DFT results

In6GaSn2 (C2/m) by r²SCAN -> volume 25.7 Å³ per atom
Ta4GeSi, (101) film, about 8 Å thick, with Ti for the outermost Ge by GGA-PBEsol -> density of states within about 0.2 eV of the Fermi level 0.737 states/eV per atom
L10 CoNi (P4/mmm), neutral O interstitial, 32-atom cell by N12 -> density of states within about 0.4 eV of the Fermi level 1.237 states/eV per atom, spin polarisation near the Fermi level -65.29 %, largest spin moment on one atom 1.586 μB
V2NiCu (P4/mmm), (110) surface, 8.8 Å film by GGA-PBEsol -> work function 4.34 eV
WV2O6 (P42/mnm), In substituting for W, 1 in 4 by GGA-PBEsol -> density of states within about 0.4 eV of the Fermi level 0.504 states/eV per atom, spin polarisation near the Fermi level 63.56 %, net spin moment of the cell 12.85 μB, largest spin moment on one atom 1.285 μB
SrSn2Se3(10-10) (P-3m1), 11.1 Å film by r²SCAN -> electron affinity 4.18 eV
Ba3In2Ge4(110) (C2/m), 8.4 Å film by r²SCAN -> ionization energy 2.73 eV
Cu4Zn2Si2TeSe7 (P1), close pair by r2SCANh (remark: doubtful: the cells may differ in a second way, such as a distortion that only some of them made, so their differences needn't come from the stated change) -> calculated widest gap near the Fermi level 1.440 eV, calculated gap between filled and empty levels 1.440 eV
Co5Pt6Cu, (010) film, about 11 Å thick ({110} on the underlying tetragonal axes), with Ni for the outermost Co by HISS (remark: doubtful: the run may have ended in a false, metastable or unconverged electronic or spin state) -> density of states within about 0.2 eV of the Fermi level 0.235 states/eV per atom, spin polarisation near the Fermi level -10.75 %
Sb4TeSe5 (Cm) by r2SCAN+D3(BJ) (remark: doubtful: the gap is so narrow that the bands may be inverted) -> electron effective mass 0.37 electron masses
ReSTe (P-1), sheet, 1 layer by HSE06+D3 -> cleavage energy 0.32 J/m²
GdPtP(11-20) (P-6m2), 10.3 Å film by r²SCAN -> work function 3.96 eV
Mg2SeS5 (C2/c) by r²SCAN -> density of states within about 0.4 eV of the Fermi level 0.355 states/eV per atom
Ag2GeSTe2 (Cm), point defect Hg_Ag, 1 in 12 by r2SCAN+D3(BJ)-ATM -> calculated gap between filled and empty levels 0.000 eV
GeAs2Te4 (R-3m), point defect Sb_As, 1 in 8 by rev-vdW-DF2 -> substitution energy -0.20 eV
scheelite TmVO4 by r²SCAN (remark: doubtful: it includes the strain energy of another functional's geometry) -> formation energy -3.15 eV per atom